At the PBEsol+DMFT level, Au substituting for Co (16-fold site) in ZrCo5 (F-43m) (1 in 20) shows a largest long-lived d-shell local moment in the paramagnetic state of 1.579 μB and a largest instantaneous d-shell magnetic moment of 1.854 μB.